First-principles data

Within diffusion Monte Carlo on cohesion (with LDA's fixed nodes), BeBaSiO₄ (space group Cm, No. 8) is found to have a DMC cohesive energy of 6.23 eV per atom.
Within r²SCAN, AgMn₂Ti₃ (space group P4/mmm, No. 123) is found to have a modulus of rigidity (G) of 58 GPa and an elastic modulus (E) of 155 GPa.
Within r2SCAN+rVV10, the (105) surface of B10F12 (space group I41/a) is found to have a surface energy σ of 0.16 J/m^2.
MnNiLiO₄ (space group Imma, No. 74) was studied in r2SCAN+U, where its lightest principal electron mass equals 1.68 mₑ, its effective electron mass mn* in the direction of largest mass equals 4.07 mₑ, its electron density-of-states effective mass equals 3.15 mₑ, its CB to CB+1 separation ΔE at the CBM k-point equals 0.13 eV, its smallest vertical gap to the next band up among states near the conduction band edge equals 0.00 eV and its magnitude of the exchange splitting of the conduction band edge equals 1.36 eV.
Ti₅HfN₅ (space group C2/m, No. 12) was studied in r²SCAN, where its modulus of rigidity (G) equals 142 GPa and its elastic modulus (E) equals 358 GPa.
SnGa₂MgN₄ (space group Pmn2₁, No. 31) was studied in r²SCAN, where its modulus of rigidity (G) equals 85 GPa and its elastic modulus (E) equals 217 GPa.
Within r²SCAN, the (011) surface of ZrTi2Ni (space group Cmcm) (no spin) is found to have a work function φ of 3.90 eV.
Zn₄Pt₂Y(100) surface (space group P4₂/mnm, No. 136) was studied in r²SCAN, where its work function φ equals 3.41 eV.